r²SCAN gives Cs2PdC2 (P-3m1) a density of 4.47 g/cc, an energy relative to competing phases of 2 meV atom⁻¹ and a cohesive energy of 4.19 eV/atom.